Computed values

* a-Al2O3/a-SiO2 stack, Al atom (bonded to 4 O at 1.75 to 1.94 Å and 1 Al at 2.67 Å; 2.7 Å from the defect's centre; 5.3 Å into the amorphous Al2O3 from the interface) at an O vacancy (charge -2; 5.2 Å into the amorphous Al2O3 from the interface) in a stack: HSE06 ΔSCF (remark: atoms' shifts narrowly missed their lab check; one small model of the interface; the frozen core made Al's shifts 12% off in test molecules) aluminum 2p binding energy minus its average over the interior of the amorphous Al2O3 lacking the defect -1.61 eV
* amorphous Al2O3 on β-Ga2O3(-201), Al atom (bonded to 3 O at 1.75 to 1.77 Å and 1 H at 1.75 Å; bonded to the added H; 0.5 Å into the amorphous Al2O3 from the interface) at an O vacancy with added H (charge +1; 0.9 Å into the amorphous Al2O3 from the interface) in a stack: PBEsol ΔSCF on HSE06 geometries (remark: atoms' shifts narrowly missed their lab check; one small model of the interface; the glass has partly ordered; the frozen core made Al's shifts 12% off in test molecules) aluminum 2p binding energy minus its average over the interior of the amorphous Al2O3 lacking the defect 0.62 eV, initial-state (IS) core-level shift ΔEIS of Al 2p, with the mean binding energy inside the defect-free amorphous Al2O3 taken as zero 0.92 eV, screening contribution to the Al 2p binding-energy shift with respect to the average inside the a-Al2O3 without the defect -0.30 eV
* rhombohedral LaAlO3 (space group R-3c), Si on Al's site next to interstitial H, charge 0, atom: Al with 1 H at 1.82 Å and 6 O at 1.86 to 2.34 Å, 1.8 Å from the defect: HSE06 ΔSCF on r2SCAN geometries (remark: such values missed their lab check, which had only other elements) Al 2p core-level shift (CLS) referenced to the ideal bulk crystal 0.13 eV
* AlN, Ca replacing Al neighboring O replacing N (Ca(Al)–O(N)), charge 0, atom: Al with 3 N at 1.85 to 1.89 Å and 1 O at 1.88 Å, 1.9 Å from the defect: PBEsol ΔSCF on r2SCAN geometries (remark: such values missed their lab check, which had only other elements) Al 2p core-level shift (CLS) referenced to the ideal bulk crystal 0.61 eV